Calculated properties

With HSE06 on r2SCAN geometries, we obtain for a Ga atom (neighbours O at 1.80, 1.81, 1.87 and 1.95 Å; nearest metal Ga at 3.10 Å; 3.39 Å from the defect) at interstitial H (charge 0; as H on metal; nearest metals Zn at 1.7 Å, Zn at 2.8 Å, Ga at 3.2 Å, Ga at 3.3 Å and Ga at 3.4 Å) in amorphous GaZnO_x (Ga/Zn = 2/1) (remark: a learned potential made the glass; this method's Ga and In couplings were 30 to 70% too small in two measured radicals; the isotropic part lacks core polarization; this form is never the stable one in HSE06) a ⁶⁹Ga Fermi-contact hyperfine constant of -8.3 MHz, a smallest-magnitude principal value of the ⁶⁹Ga hyperfine tensor of -7.5 MHz, an intermediate-magnitude principal value of the ⁶⁹Ga hyperfine tensor of -8.6 MHz and a largest-magnitude principal value of the ⁶⁹Ga hyperfine tensor of -8.7 MHz. With LAK on r2SCAN geometries, we obtain for an O atom (bonded to 2 In and 1 Ga; 3.08 Å from the defect) at interstitial H (charge +1; as a hydroxyl; nearest metals Zn at 2.5 Å, In at 2.6 Å, Ga at 3.0 Å, In at 3.0 Å and In at 3.2 Å) in amorphous InGaZnO4 (remark: such values missed their lab check; a learned potential made the glass; includes a lasting rearrangement of the glass) a ¹⁷O quadrupole coupling constant (C_Q) of 4.20 MHz. Calculations on a Si dangling bond (backed by three Si, a centre of the Pb family) near the interface of Si(110)/SiO₂ interface (0.9 Å on the silicon side of interface no. 2) with TASK (remark: one site in one model; shallow levels aren't counted) yield a stable charge state q for EF = EV (Si) of 0.00 e and an equilibrium defect charge for the Fermi level at EC of Si of -1 e. With r2SCAN ΔSCF, we obtain for an In atom (with a share of the trapped electrons; neighbours O at 2.10, 2.15, 2.17 and 2.29 Å; nearest metal Zn at 3.18 Å; 3.62 Å from the defect) at interstitial H (charge -1; as a hydroxyl; nearest metals Zn at 2.3 Å, Zn at 2.5 Å, Zn at 2.7 Å, In at 2.7 Å and In at 2.8 Å) in a-InGaZnO (In:Ga:Zn = 4:2:3) (remark: not checked against measurements; a learned potential made the glass; it may ionize in a larger cell; metals trap two of the electrons, and in HSE06 such forms are almost never as stable as charge +1; without the cell's charged background, about 0.2 eV higher per unit of positive charge) an In 3d XPS binding energy shift vs. the mean over In atoms in the defect-free film of -0.96 eV. Calculations on the gas-phase reaction HfCl3(StBu) → HfCl3(SH) + Me2C=CH2 with transition-state theory on r2SCAN-D4//PBE0-D3(BJ) (remark: not checked against measurements) yield a log10 of the first-order rate coefficient at the high-pressure limit, in s⁻¹, at 200 °C of -1.9, a log10 of the first-order rate coefficient at the high-pressure limit, in s⁻¹, at 300 °C of 0.9 and a log10 of the first-order rate coefficient at the high-pressure limit, in s⁻¹, at 400 °C of 2.9. With ωB97M-V/C-PCM//B3LYP-D4, we obtain for Si-N bond breaking by OH⁻(aq) in SiCN modeled as a Si(OH)₃-N(CH₃)₂ cluster (1 M etchant, 3 more waters treated explicitly, direct channel with no intermediate adduct, distinct from the lowest-lying path found) (remark: this method missed its lab check; ωB97M-V's Si-N barriers are far below those from measured etch rates) a Gibbs free energy of activation ΔG‡ at 25 °C for the greatest climb from the reactants or any previously reached minimum of 56.6 kJ mol⁻¹. Calculations on a 5-atom W cluster on monolayer WSe2 (unreacted with the surface) with rev-vdW-DF2 (remark: the same calculation in r2SCAN+rVV10 missed its lab check) yield an energy of the heaped or upright form less the flat-lying form of -2.43 eV. With HSE06 on r2SCAN+rVV10 geometries, we obtain for tetragonal (P42/nmc) HfO2 with Y on 6.25% of the cation sites and compensating vacancies on 1.56% of the O sites (clamped to the polar phase's (001) plane at -3% biaxial strain, in its own lowest orientation, one quasi-random Hf30Y2O63 cell) (remark: not checked against measurements) a calculated band gap (counting any defect levels) of 5.73 eV.